Calculated properties

| Formula | Symmetry | System | Theory | Remark | Top optical phonon [cm-1] |
|---|---|---|---|---|---|
| PbFeCO₂ | P4/mmm | - | SevenNet-0 (machine-learned potential) | without LO-TO splitting | 473 |
| Y₂ScInN₄ | I4̄m2 | +3% biaxial strain in the (001) plane | GGA-PBE | without LO-TO splitting | 503 |
| CoPdNi₆ | P4/mmm | - | EAM (force field) | without LO-TO splitting | 302 |
| TeSe3 | P4/mmm | +1.6% uniaxial strain along [001] | DFT-LDA | without LO-TO splitting | 175 |
| CuAu-ordered GaAlAs2 | P-4m2 | -2% biaxial strain in the (001) plane | GGA-PBEsol | without LO-TO splitting | 379 |
| LaYAl₂O₆ | I4̄2m | - | SevenNet-l3i5 (machine-learned potential) | without LO-TO splitting | 722 |
| PbSn | R3̄m | -3% biaxial strain in the (10-10) plane | DFT-LDA | without LO-TO splitting | 103 |
| B2 NiAl | Pm3̄m | +2% uniaxial strain along [111], other dimensions held | PET-OMAD-S (machine-learned potential) | without LO-TO splitting | 294 |
| MgZnO2 | R3m | -0.75% biaxial strain in the (10-10) plane | PET-OMAD-S (machine-learned potential) | without LO-TO splitting | 541 |
| CuInF4 | C2/m | -1.6% biaxial strain in the (001) plane | GGA-PBEsol | without LO-TO splitting | 455 |
| GaN | - | ultrathin sheet | rSCAN | doubtful; without LO-TO splitting | 792 |
| L10 TiAl | - | at 9 GPa | PET-OMAD-S (machine-learned potential) | without LO-TO splitting | 354 |